First-principles data

We ran r2SCAN+rVV10 on a (211) slab of tin germanide Sn3Ge in P-4m2 and found that its surface energy is 0.84 J/m2. We ran r2SCAN on the (10-10) surface of Zr2N2Se in P63/mmc and found that its surface energy is 1.08 J/m2. When a (112) slab of Zr-Zn-Ga compound Zr2Zn3Ga3 in Pmmm is calculated with r2SCAN, the surface energy is 1.62 J/m2. We ran r2SCAN on a (100) slab of potassium tetrathioantimonate (K3SbS4) in I-43m and found that its surface energy is 0.27 J/m2. We ran r2SCAN+rVV10 on a (10-11) slab of Au-Cd compound AuCd3 in P6_3cm and found that its surface energy is 0.97 J/m2. We ran r2SCAN on the (11-20) surface of CaScGaO4 in R3m and found that its surface energy is 0.67 J/m2. We ran r2SCAN on the (10-2) MgMnB2O5 surface in P-1 and found that its surface energy is 0.51 J/m2. We ran r2SCAN on the (21-30) surface of Zr6FeTe2 in P-62m and found that its surface energy is 1.29 J/m2. When a (021) slab of calcium bismuth oxide Ca3Bi2O in Cmcm is calculated with r2SCAN, the surface energy is 0.62 J/m2. We ran r2SCAN on a (131) slab of lutetium nickel silicide LuNiSi2 in Cmcm (spin-paired calculation) and found that its surface energy is 1.46 J/m2. We ran r2SCAN on a (11-20) slab of Sr-Mg compound SrMg5 in P6/mmm and found that its surface energy is 0.74 J/m2. We ran r2SCAN on a (10-10) slab of Pa-Pt-Al compound PaPt2Al in P6_3/mmc and found that its surface energy is 1.82 J/m2. When the (211) A15 V3As surface is calculated with r2SCAN, the surface energy is 2.34 J/m2. When a (21-34) slab of sodium bismuth disulfide (NaBiS2) in R-3m is calculated with r2SCAN, the surface energy is 0.38 J/m2. When a (10-11) slab of Mn-Al compound Mn2Al5 in P6_3/mmc is calculated with r2SCAN, the surface energy is 1.59 J/m2. When a (010) slab of tantalum gallium nitride Ta4Ga2N in Pbam is calculated with r2SCAN+rVV10, the surface energy is 2.51 J/m2. When a (111) slab of Nb-Pt compound NbPt in Pmma is calculated with r2SCAN, the surface energy is 2.25 J/m2. We ran r2SCAN on a (10-11) slab of lithium scandium telluride LiScTe2 in P-3m1 and found that its surface energy is 0.43 J/m2. We ran r2SCAN+rVV10 on the (13-1) surface of CdSbP in C2 (remark: perhaps lowered by a distortion) and found that its surface energy is 0.63 J/m2. When a (01-11) slab of lithium hexafluorogermanate (Li2GeF6) in P321 is calculated with r2SCAN, the surface energy is 0.45 J/m2. We ran r2SCAN on a (10-1) slab of neodymium magnesium titanate (Nd2MgTiO6) in P2_1/c and found that its surface energy is 1.48 J/m2. We ran r2SCAN on a (100) slab of lanthanum rhodium silicide LaRhSi3 in I4mm and found that its surface energy is 1.20 J/m2. When the (101) surface of TiReB in Cmcm is calculated with r2SCAN, the surface energy is 3.25 J/m2. We ran r2SCAN on the (10-11) surface of Cu2HfGa in P63/mmc (remark: perhaps lowered by a distortion) and found that its surface energy is 2.04 J/m2. We ran r2SCAN on a (01-1) slab of magnesium gallium nitride Mg3Ga3N5 in P-1 and found that its surface energy is 1.00 J/m2. When a (20-1) slab of strontium monoaluminate (SrAl2O4) in P2_1 is calculated with r2SCAN, the surface energy is 1.45 J/m2. When a (112) slab of Sc-Mn compound ScMn2 in Cmcm is calculated with r2SCAN, the surface energy is 1.71 J/m2. We ran r2SCAN+rVV10 on a (001) slab of lanthanum lutetium selenide LaLuSe3 in Cmcm and found that its surface energy is 0.87 J/m2. We ran r2SCAN on the (110) zinc-blende ZnPo surface and found that its surface energy is 0.25 J/m2. When the (111) L12 Pt3Zn surface in Pm-3m is calculated with r2SCAN, the surface energy is 1.55 J/m2. We ran r2SCAN on a (111) slab of tantalum gallium boride Ta4GaB in P4/mcc and found that its surface energy is 3.09 J/m2. We ran r2SCAN on the (210) surface of CuAu-ordered InGaP2 in P-4m2 and found that its surface energy is 0.92 J/m2.